- C2 Si1 W1 in P3m1, (11-20) surface, film thickness 7.8 Å: DFT (PBE) surface energy per unit area 1.98 J/m^2
- TiPdSi2 in Pmn21: DFT (PBEsol) average DOS within approximately ±0.2 eV of the Fermi level 0.409 states/eV per atom